[r²SCAN] wurtzite polymorph of ZnO missing 2.08% of its lattice oxygen with the resulting vacancies uncompensated, Zn48O47 periodic cell, no epitaxial constraint, relaxed lattice (remark: not checked against measurements): longitudinal wave velocity along the c axis at constant electric displacement = 6.33 km/s